Compound, System, Method, Remark, Result
"SiOₓ (amorphous, x = 1.5, cell formula Si44O66)", "reaction Si-Si + NH3 → Si-NH2 + H-Si of one molecule with one Si-Si bond, for cleavage of one 2.42 Å bond chosen for its low TS energy, with attack on Si bound to 2 O and 2 Si, the leaving-group Si joined to 2 O and 2 Si at 101°, 105° and 125° to the cleaved bond", transition-state theory on r²SCAN+rVV10, not checked against measurements; the glass is a bond-switching model; other bonds change too; may be several orders of magnitude too high; the search may have missed a lower form; no tunnelling or back reaction, "log10 per-bond rate (s⁻¹, equilibrated with 1 bar of gas, 25 °C) -25.9"
amorphous CaMgSi2O6 network, "reaction Mg-O + H2O → Mg-OH + H-O of one molecule with one Mg-O bond, at one 2.02 Å bond picked for a low transition state and for a low product, with the attacked Mg bonded to 5 O, and the leaving O to 1 Si, 1 Mg and 1 Ca at angles of 88° and 118° to the bond", transition-state theory on r²SCAN+rVV10, not checked against measurements; a learned potential made the glass; other bonds change too; may be several orders of magnitude too high; the search is unsure in glasses with a metal; the attacked bond doesn't fully break; includes a lasting rearrangement of the glass; no tunnelling or back reaction, "log10 per-bond rate (s⁻¹, equilibrated with 1 bar of gas, 25 °C) 8.8"
a-SiC:H with 42 at.% H (modeled as Si40C44H60), "reaction Si-Si + H2 → Si-H + H-Si of one molecule with one Si-Si bond, reaction at one typical bond 2.41 Å long, with 3 C and 1 Si around the attacked silicon and 3 C and 1 Si around the outgoing one, whose remaining bonds lie 100°, 104° and 118° from the reacting bond", transition-state theory on r²SCAN+rVV10, not checked against measurements; the glass is a bond-switching model; other bonds change too; the highest of 4 saddles; the search may have missed a lower form; no tunnelling or back reaction, "log10 per-bond rate (s⁻¹, equilibrated with 1 bar of gas, 400 °C) -23.9; log10 per-bond rate (s⁻¹, equilibrated with 1 bar of gas, 900 °C) -11.0"
borophosphosilicate glass with three B and two P to 14 Si (modelled as Si28B6P4O75), "reaction P-O + NH3 → P-NH2 + H-O of one molecule with one P-O bond, at one 1.58 Å bond picked as typical, with the attacked P bonded to 4 O, and the leaving O to 1 B and 1 P at an angle of 140° to the bond", transition-state theory on r²SCAN+rVV10, "not checked against measurements; the glass is a bond-switching model; other bonds change too; may be several orders of magnitude too high; rough, as the saddle's unstable mode wasn't resolved; no tunnelling or back reaction", "log10 per-bond rate (s⁻¹, equilibrated with 1 bar of gas, 25 °C) -27.2"
a-Si:H with 10 at.% H (H12Si108 model), "reaction Si-H + H2O → Si-OH + H2 of one molecule with one Si-H bond, at one 1.5 Å bond picked for a low transition state, with the attacked Si bonded to H at 1.50, Si at 2.32, Si at 2.37 and Si at 2.38 Å, and the leaving H to 1 Si", transition-state theory on r²SCAN+rVV10, not checked against measurements; a learned potential made the glass; other bonds change too; some cells of the glass have a lower form; may be several orders of magnitude too high; no tunnelling or back reaction, "log10 per-bond rate (s⁻¹, equilibrated with 1 bar of gas, 25 °C) -19.4"
amorphous Si2N2O network, "reaction Si-N + H2O → Si-OH + H-N of one molecule with one Si-N bond, for one typical Si–N bond of length 1.75 Å, Si bound to 1 O and 3 N, departing N bound to 3 Si, Si–N–Si angles of 87° and 134° to this bond", transition-state theory on r²SCAN+rVV10, not checked against measurements; a learned potential made the glass; other bonds change too; may be several orders of magnitude too high; the attacked bond doesn't fully break; no tunnelling or back reaction, "log10 per-bond rate (s⁻¹, equilibrated with 1 bar of gas, 25 °C) -36.7"
amorphous Al2SiO5 network, "reaction Si-O + NH3 → Si-NH2 + H-O of one molecule with one Si-O bond, attack on the Si of one SiO4 unit, at a 1.6 Å bond selected for a low-lying product, leaving O shared by 1 Si and 1 Al at an angle of 156°", transition-state theory on r²SCAN+rVV10, "not checked against measurements; a learned potential made the glass; other bonds change too; the search is unsure in glasses with a metal; the highest of 3 saddles; rough, as the saddle's unstable mode wasn't resolved; a higher saddle may lie on the way; no tunnelling or back reaction", "log10 per-bond rate (s⁻¹, equilibrated with 1 bar of gas, 400 °C) -5.1; log10 per-bond rate (s⁻¹, equilibrated with 1 bar of gas, 900 °C) -0.8"
amorphous Si3N4 network, "reaction Si-N + NH3 → Si-NH2 + H-N of one molecule with one Si-N bond, for one representative 1.74 Å Si–N bond, attacked Si coordinated by 4 N, leaving N by 3 Si, at 118° and 124° to the breaking bond", transition-state theory on r²SCAN+rVV10, not checked against measurements; a learned potential made the glass; other bonds change too; may be several orders of magnitude too high; the highest of 2 saddles; the attacked bond doesn't fully break; a higher saddle may lie on the way; no tunnelling or back reaction, "log10 per-bond rate (s⁻¹, equilibrated with 1 bar of gas, 25 °C) -48.3"